Calculated properties

Crystal & Space group & Case & Theory & Result \\
\hline
tetragonal RuRhAl$_{2}$ & P4/mmm, No. 123 & +2% [110] uniaxial strain & MACE-MPA-0 (machine-learned potential) & lowest optical phonon at the zone centre (negative if imaginary) 124.9 cm⁻¹ \\
orthorhombic TlPbCl$_{2}$Br & Pmma, No. 51 & 6 GPa & HSE06@PBE & theoretical band gap 1.77 eV \\
Ti2Pt2SiGe & P-4m2 & -1.2% uniaxial strain along [100] & PBE & energy relative to the unstrained cell 1.474 meV/atom; uniaxial stress, positive in tension -2.180 GPa \\
WSSe & - & sheet, +2% biaxial strain in its plane & PET-OMat-S+D3(BJ) (machine-learned potential) & lowest optical phonon at the zone centre (negative if imaginary) 196.1 cm⁻¹ \\
trigonal ordered Hg$_{0.25}$Cd$_{0.75}$S$_{0.75}$Se$_{0.25}$ & P3m1, No. 156 & - & PBEsol & formation energy -0.52 eV per atom \\
tetragonal SbNbO$_{4}$ & P4/mmm, No. 123 & - & SevenNet-0 (machine-learned potential) & formation energy -1.79 eV per atom \\
MoO$_{3}$ & - & 2D sheet, isotropic in-plane strain of -1.2% & PBEsol & electron affinity 6.96 eV \\
tetragonal YAlN$_{2}$ & P4/mmm, No. 123 & at the lattice parameters of YScN$_{2}$ & PBEsol & bulk modulus 133 GPa \\